Computed values

When Cu1 Mg2 Sc1 in I4/mmm, no. 139 is calculated with vdW-DF3-opt2 (remark: doubtful: it includes the strain energy of another functional's geometry), the E_form is -0.15 eV per atom.
When CdZn3S3Se in Cm is calculated with r2SCAN, the E_form is -0.91 eV per atom.
When In3GaSc2P6 in C222 is calculated with HSE06, the E_form is -0.59 eV per atom.
We ran LDA on Mo1 Nb1 in Pm3̄m, no. 221 (remark: doubtful: it includes the strain energy of another functional's geometry) and found that its E_form is -0.10 eV per atom.